Computed values

formula	symmetry	system	theory	remark	result
CoFe4Pd6Pt7	Pmm2	-	r2SCAN with spin-orbit coupling, self-consistent	-	self-consistent r2SCAN magnetocrystalline anisotropy constant K 6.05 MJ/m³; self-consistent r2SCAN magnetic anisotropy energy per magnetic atom 1.953 meV
VS	P63/mmc	-	spin-polarised G₀W₀@HSE06	-	onset of empty d states above EC in HSE06-based G0W0 0.00 eV
orthorhombic Gd2O7Si2	Pnma	-	r2SCAN	not an altermagnet, but too close in energy to one to be ranked	transport spin polarization for the optimal current direction 0.00 %; maximal altermagnetic spin-splitting energy 0.00 eV; avg. altermagnetic splitting ΔE_avg 0.000 eV
Mn3TiN3	Pm-3m	-	r2SCAN	-	ΔEf -0.9 eV per atom
Ga2S6V3	P-3	-	r2SCAN+rVV10	-	maximum local magnetic moment 2.09 Bohr magnetons; volume magnetization μ0M 0.00 T; magnetic energy difference ΔE = E_other − EFM (lowest-energy other order) -151 meV per magnetic atom
B2Fe2Ir	P4/mbm	-	r2SCAN	-	ΔEf -0.2 eV per atom
TaWOs4Al2	P4/mmm	(102) surface	r2SCAN	-	surface energy σ 3.0 J/m²
BiLaSiV3	P-6m2	-	r2SCAN	-	maximum local magnetic moment 1.91 Bohr magnetons; volume magnetization μ0M 0.11 T; unsigned degree of spin polarisation at EF 4 %; magnetic energy difference ΔE = E_other − EFM (lowest-energy other order) -122 meV per magnetic atom